| Formula | Symmetry | Case | Theory | Remark | Result |
|---|---|---|---|---|---|
| CH3N(CH2)CHCHN(CH2)CH2_ad → CH3N(CH)CHCHN(CH2)CH2_ad + H_ad on δ-Ni2Si (100) (Ni-terminated, axes b < a < c) | - | - | rev-vdW-DF2 | not checked against measurements | surface reaction energy ΔE, each adsorbate in its own cell 0.45 eV |
| H⁺ dissociation from aqueous [TaF(OH)5]⁻ to form [TaOF(OH)4]²⁻ | - | - | DLPNO-CCSD(T)/CBS//B3LYP-D4 plus ωB97M-V/SMD solvation with no outer waters and a literature proton hydration energy | the same calculation in ωB97M-V/SMD missed its lab check; the method's mean absolute error on like measurements is 4.4 log units | dissociation constant (pKa, 25 °C) 10.8 |
| bare molybdenum(110) | - | reaction Ru(EtCp)2 → Ru(EtCp)* + EtCp* (Ru(EtCp)2 = bis(ethylcyclopentadienyl)ruthenium) at a full inhibitor layer of pyridine (bound by pyridine → C5H4N* + ½ H2; 4.6 per nm²), 1.54 nm² cell, gas at 10 Pa | transition-state theory on optB88-vdW//r2SCAN+rVV10 | not checked against measurements; from a constrained structure, not a true saddle; the final products' energy is unknown; with estimated vibrations | log10 of the net rate per site in s⁻¹ at 150 °C, ignoring competing reactions -71.2; log10 of the net rate per site in s⁻¹ at 250 °C, ignoring competing reactions -57.9; log10 of the net rate per site in s⁻¹ at 350 °C, ignoring competing reactions -48.8 |
| a-InGaO (In:Ga = 1:1) | - | Ga atom (bonded to 4 O; to 5 O without the defect; 2.43 Å from the defect) at interstitial H (charge -1; as a hydroxyl; nearest metals Ga at 2.4 Å, In at 2.6 Å, In at 2.7 Å, Ga at 2.8 Å and Ga at 2.9 Å) | HSE06 on r2SCAN geometries | such values missed their lab check; a learned potential made the glass; the structure isn't a minimum in HSE06; metals trap two of the electrons, and in HSE06 such forms are almost never as stable as charge +1; includes a lasting rearrangement of the glass | C_Q (e²qQ/h) of ⁷¹Ga -10.9 MHz |
| pair of neutral In and Au atoms in vacuum | - | lowest electronic state found, head-on collision, by centre-of-mass energy | scalar-relativistic Hartree-Fock | not checked against measurements | minimum interatomic separation R_min in a collision at 1 eV 2.122 Å; minimum interatomic separation R_min in a collision at 3 eV 2.001 Å; minimum interatomic separation R_min in a collision at 10 eV 1.794 Å; minimum interatomic separation R_min in a collision at 30 eV 1.559 Å; minimum interatomic separation R_min in a collision at 100 eV 1.278 Å; minimum interatomic separation R_min in a collision at 300 eV 1.016 Å |
| amorphous InGaZnO_x (In/Ga/Zn molar ratio 4/2/3) | - | O atom (bonded to 2 Ga and 1 Zn at 1.81 to 1.95 Å), defect-free, quenched sample 1 | r²SCAN | such values missed their lab check; a learned potential made the glass | ¹⁷O quadrupolar coupling constant C_Q 4.27 MHz; asymmetry η_Q of the quadrupole coupling tensor 0.72 |
| one excess Al atom in hydrogenated a-SiCN at 21 at.% H | - | mean over cells' lowest sites | r²SCAN | not checked against measurements; the glass is a bond-switching model; the guest binds to a flaw of the glass in some cells; an electronic state is unsure | (+1/0) thermodynamic transition level above the valence band edge 1.00 eV |
| Nb7P4 | #12 | r2SCAN structure, axes b < c < a | HSE06 + Boltzmann transport with a constant mean free path | not checked against measurements | Δρ_⊥/ρ_0 (orbital, averaged over three axes, Bλ = 100 T·nm) 5.4 %; Δρ_⊥/ρ_0 (orbital, averaged over three axes, Bλ = 1000 T·nm) 98 %; orbital Δρ_∥/ρ_0 averaged over three axes at Bℓ = 100 T·nm 3.3 %; orbital Δρ_∥/ρ_0 averaged over three axes at Bℓ = 1000 T·nm 45 % |
| fcc Cu Σ19(331)[1-10] STGB containing a solute Co atom | - | substituting for Cu 3.5 Å from the boundary plane, one solute atom per 1.11 nm² | r²SCAN | this method missed its lab check | E_seg relative to a substitutional site in bulk Cu (negative if bound) 0.01 eV |
| c-Si | - | Al-Au pair (Al_Si–Au_Si), charge +1, spin 1/2, about Cs symmetry, nucleus: Si with 3 Si at 2.33 to 2.37 Å and 1 Au at 2.45 Å, 4.12 Å from the atom with the most spin, mean of 2 alike | PBEsol on HSE06 geometries | rough, as it's sensitive to the k-mesh; the isotropic part lacks core polarization | isotropic hyperfine constant a(²⁹Si) -11.1 MHz; axial spin-dipolar term b of the ²⁹Si A-tensor (A∥ = a_iso + 2b) -6.35 MHz |
| zinc-blende Si0.5Ge0.5 | - | H-O pair (H_i–O_i), an ordered alloy, charge -1, atom: O with 1 Si at 1.64 Å and 1 Ge at 1.83 Å, part of the defect | HSE06 ΔSCF on r2SCAN geometries | such values missed their lab check; one k-point can split like atoms by about 0.3 eV | O 1s binding energy minus that of interstitial oxygen in charge state 0 -0.50 eV |
| adsorbate-free monoclinic ZrO2(-111) surface | - | ordered monolayer of the carboxylic acid C7H6O2 (R-COOH → RCOO* + H*, R = phenyl, H* on a surface anion) | rev-vdW-DF2 | not checked against measurements; a small difference, which magnifies errors | incremental reaction energy per added molecule (2.25 → 4.51 nm⁻², negative if exothermic) -1.8 eV |
| beta-Ga2O3 | #12 | Ni dopant on a Ga site, on the Ga site with 6 O neighbours at a mean 2.00 Å, net spin 0 μB at charge +1 and 1 μB at charge 0 | DD-r2SCAN | - | (+1/0) thermodynamic transition level above the valence band edge 1.31 eV; donor ionization energy (+1/0) 4.23 eV |
| GeLuPt | #62 | r2SCAN structure, axes b < a < c | LAK | - | ⟨v_F⟩ 6.60 ×10⁵ m/s |
| clean (100) surface of TiN | - | F atom (in C4F6; bonded to C; F-C 1.35 Å; one of 2 alike) of reacted octafluorocyclobutane (split into C4F6 (on Ti) and 2 × F (on Ti)), coverage 0.86 per nm² | PBEsol ΔSCF on r2SCAN+rVV10 geometries | not checked against measurements; other products may be lower; a charge-transfer final state, so the main line may lie higher | ΔBE(F 1s) vs. F bonded to C in C4F8(g) (adsorbate-free surface work function Φ added) -3.18 eV |
| a-GaZnO (Ga:Zn = 1:1) | - | O atom (bonded to 3 Ga; 3.54 Å from the defect) at interstitial H (charge -1; as a hydroxyl; nearest metals Ga at 2.4 Å, Zn at 2.4 Å, Ga at 2.7 Å, Ga at 2.8 Å and Ga at 2.8 Å) | LAK on r2SCAN geometries | such values missed their lab check; a learned potential made the glass; metals trap two of the electrons, and in HSE06 such forms are almost never as stable as charge +1; includes a lasting rearrangement of the glass | ¹⁷O quadrupolar coupling constant C_Q 3.93 MHz |
| aqueous cleavage of the Si-H bond of Si-H at a corner of a ten-atom cage cut from silicon and capped with H, as on a (111) face (a cluster model of silicon) by HF2⁻ | - | 3 further explicit waters, etchant at 1 mol/L, associative path | PBE0-D3(BJ)/SMD//B3LYP-D4 | this method missed its lab check | activation free energy at 25 °C (largest rise from the reactants or any earlier minimum) 121.0 kJ/mol; log10 of the Eyring rate constant per bond (s⁻¹) at 25 °C and 1 M etchant -8.4 |
| second intermediate in the aqueous cleavage of the Si-O bond of SiF3-OSi(OH)2F (a cluster model of SiO2) by water (helped by H3PO4) | - | 3 further explicit waters, etchant at 1 mol/L, associative path; at this point: adduct | B3LYP-D4/C-PCM | - | Si–O_LG distance (LG: leaving group) 1.651 Å |
| rutile SnO2 | P42/mnm | vacancy of Sn, charge -4, atom: Sn with 6 O at 1.95 to 2.15 Å, 3.1 Å from the defect | r²SCAN | - | ground-state q_Bader(Sn) 2.57 e; change in Sn Bader charge relative to the perfect crystal -0.01 e |
| glassy In2O3 | - | O atom (bonded to 4 In; 3.10 Å from the defect) at an O vacancy holding two H (charge +2; as one H on metal and a hydroxyl; the missing O was bonded to 4 In; nearest metals In at 1.9 Å, In at 2.2 Å, In at 2.3 Å, In at 2.5 Å and In at 3.7 Å) | r²SCAN | not checked against measurements; a learned potential made the glass; without the cell's charged background, about 0.2 eV higher per unit of positive charge; with the core hole its sign may differ | initial-state chemical shift of the O 1s binding energy from its mean in the defect-free film 0.30 eV; initial-state O 1s core-level binding energy shift relative to the same atom in the defect-free structure 0.10 eV |
| aqueous cleavage of the Si-O bond of Si(C3H7)(OH)2-OSiH3 (a cluster model of a low-k film or a silane's monolayer) by HF | - | 3 further explicit waters, etchant at 1 mol/L, associative path | ωB97M-V/SMD//B3LYP-D4 | this method missed its lab check | activation free energy at 25 °C (largest rise from the reactants or any earlier minimum) 64.6 kJ/mol; log10 of the Eyring rate constant per bond (s⁻¹) at 25 °C and 1 M etchant 1.5; base-10 logarithm of the second-order rate constant per bond in L/(mol·s) from the Eyring equation at 25 °C and infinite dilution 1.5 |
| reaction Co(Me-amd)* → Co(CH3NC(CH3)NCH2)* + H* on Co/Si-terminated CoSi(100) | - | Me-amd: N,N'-dimethylacetamidinate | r2SCAN+rVV10//rev-vdW-DF2 | this method puts whole depositions too far uphill; the energy of spin polarization is rev-vdW-DF2's; the slab's lower magnetic state isn't used | surface reaction energy ΔE, each adsorbate in its own cell 0.46 eV |
| dissociation of adsorbed CHCHCHCC into adsorbed CHCHCH and C2 on the Si-terminated CoSi2(111) surface | - | - | optB88-vdW//rev-vdW-DF2 | the same calculation in rev-vdW-DF2 missed its lab check | activation energy from the adsorbed reactant 1.16 eV |
| bare (010) surface of NiSi (space group Pnma, b < a and b < c) | - | surface Ni atom (bonded to 5 Si, and to Al of the adsorbate; 0.1 Å below the adsorbate-free surface's top heavy atom) beside reacted AlMe2Cl (split into CH3AlCl (on Ni and Si) and CH3 (on Si)), coverage 0.89 per nm² | r2SCAN on r2SCAN+rVV10 geometries | the thin slab distorts; the surface is metastable, as it has a lower form; other products may be lower | ground-state partial charge on Ni from Bader analysis -0.70 e; atoms-in-molecules (AIM) charge on Ni with the core vacancy present and its charge counted -0.30 e |
| reaction SnHCl2(g) → SnHCl(g) + Cl(g) | - | - | ωB97M-V//ωB97X-D3(BJ) | not checked against measurements | energy required to break the bond at T = 0 K 2.45 eV |
| Sc3OsC4 | C2/m | r2SCAN structure, axes b < c < a | r2SCAN+SOC + Boltzmann transport with a constant mean free path | not checked against measurements | Δρ_⊥/ρ_0 (orbital, averaged over three axes, Bλ = 100 T·nm) 1.4 %; Δρ_⊥/ρ_0 (orbital, averaged over three axes, Bλ = 1000 T·nm) 53 %; orbital Δρ_∥/ρ_0 averaged over three axes at Bℓ = 100 T·nm 0.67 %; orbital Δρ_∥/ρ_0 averaged over three axes at Bℓ = 1000 T·nm 17 % |
| amorphous InGaZnO_x (In/Ga/Zn molar ratio 1/1/2) | - | O atom (neighbours In at 2.13 Å (which has 4 O), In at 2.28 Å (6 O), In at 2.31 Å (6 O), In at 2.35 Å (5 O); 2.76 Å from the defect) at an O vacancy (charge +1; the missing O was bonded to 2 In and 2 Zn; nearest metals Zn at 2.0 Å, In at 2.1 Å, In at 2.3 Å, Zn at 2.4 Å and In at 3.2 Å) | LAK on r2SCAN geometries | a learned potential made the glass; this form is never the stable one in HSE06 | s-projected atomic spin population (PAW sphere) 0.006 electrons; on-site p spin magnetisation within the PAW radius 0.047 electrons |
| gas-phase ion-pair formation e⁻ + MoO(NMe2)2 → Mo(NMe2)2⁺ + O⁻ + e⁻ | - | - | ωB97M-V//ωB97X-D3(BJ) | not checked against measurements | thermochemical reaction threshold ΔE(0 K) 11.10 eV |
| tin-doped monoclinic ZrO2, S.G. P21/c, 6.25% cation-site doping, 3.12% of O sites vacant and uncompensated | - | stress-free, one quasi-random Zr30Sn2O62 cell | r2SCAN+rVV10 | - | mass per unit volume 5.901 g cm⁻³; effective frequency of the polar phonons 336 1/cm |
| 4-formula-unit SrTiO3 perovskite supercell with 3 Ba substituted for Sr | - | lowest arrangement found, (111) film at -2% biaxial strain, space group Pm, pseudocubic axes a ≤ b ≤ c | LDA | the same calculation in PBEsol on the r2SCAN+rVV10 structure missed its lab check; for one orientation of the dopants | a-axis high-frequency permittivity ε_∞ 6.53; b-axis optical permittivity 6.53; c-axis electronic dielectric constant 6.53 |
| an isolated pair of neutral Kr and Ta atoms | - | lowest electronic state found, head-on collision, by centre-of-mass energy | scalar-relativistic MP2 | not checked against measurements; lacks spin-orbit coupling, which matters here | minimum interatomic separation R_min in a collision at 1 eV 2.368 Å; minimum interatomic separation R_min in a collision at 3 eV 2.077 Å; minimum interatomic separation R_min in a collision at 10 eV 1.776 Å; minimum interatomic separation R_min in a collision at 30 eV 1.489 Å; minimum interatomic separation R_min in a collision at 100 eV 1.185 Å |
| non-crystalline SiO2 with 4.1 surface OH groups per square nanometer | - | tris(acetylacetonato)iridium adsorbed on a full inhibitor layer of (dimethylamino)trimethylsilane (bound by SiMe3(NMe2) + H* → SiC3H9* + C2H7N; 2.8 per nm²), 1.45 nm² cell | transition-state theory on optB88-vdW//r2SCAN+rVV10 | not checked against measurements; crowded by its periodic images; one patch of a glass that a learned potential made; the slab has a lower form; with estimated vibrations | activation energy of non-dissociative desorption at 250 °C (Arrhenius) 1.13 eV; log10 k_des (k_des in s⁻¹) for desorption of the intact molecule at 150 °C 5.4; log10 k_des (k_des in s⁻¹) for desorption of the intact molecule at 250 °C 8.0; log10 k_des (k_des in s⁻¹) for desorption of the intact molecule at 350 °C 9.7 |